{"compound": "MoO₂(acac)2 on Mo(110) with 4.6 O/nm² preadsorbed", "system": "1.75 nm² cell, acac: acetylacetonate", "method": "rev-vdW-DF2", "maximum C-O bond length within the adsorbate [Å]": 1.45}